melt-quenched amorphous InGaZnO4 (quench rate 270 K/ps), In atom (neighbours O at 2.03, 2.04, 2.07 and 2.31 Å; nearest metal In at 3.18 Å; 2.18 Å from the defect) at an O vacancy (charge +1; the missing O was bonded to 1 In, 1 Ga and 2 Zn; nearest metals Ga at 1.9 Å, In at 2.2 Å, Zn at 2.4 Å, Zn at 2.6 Å and Ga at 3.4 Å) / HSE06 on r2SCAN geometries (remark: not checked against measurements; a learned potential made the glass; this method's Ga and In couplings were 30 to 70% too small in two measured radicals; the isotropic part lacks core polarization; this form is never the stable one in HSE06) / A_iso(¹¹⁵In): 385 MHz / ¹¹⁵In hyperfine coupling tensor principal component (smallest in magnitude): 363 MHz / principal value of A(¹¹⁵In) with the second-largest magnitude: 366 MHz / largest-magnitude principal value of the ¹¹⁵In hyperfine tensor: 426 MHz